First-principles data

1. amorphous SiO2 with 4.1 OH per nm², reaction O-H* + Ru(PhEt)(Et-chd) → O-Ru(PhEt)(Et-chd·H)* (Ru(PhEt)(Et-chd) = (1-ethyl-1,4-cyclohexadiene)(ethylbenzene)ruthenium) at a full inhibitor layer of trimethoxy(propyl)silane (bound by Si(nPr)(OMe)3 + H* → SiC5H13O2* + CH4O; 2.8 per nm²), 1.45 nm² cell: rev-vdW-DF2//r2SCAN+rVV10 (remark: not checked against measurements; a structure isn't fully relaxed; crowded by its periodic images; from a constrained structure, not a true saddle; one patch of a glass that a learned potential made; the slab has a lower form) transition-state energy relative to the adsorbed state 6.43 eV